DFT results

film of Mg(0001) on MgO2H2(0001) by r2SCAN+rVV10 (remark: this method failed a lab check: work of separation) → W_sep 0.251 J/m²
film of CoSi(100) on AgTaF6(001) by r2SCAN+rVV10 (remark: this method failed a lab check: work of separation) → W_sep 0.871 J/m²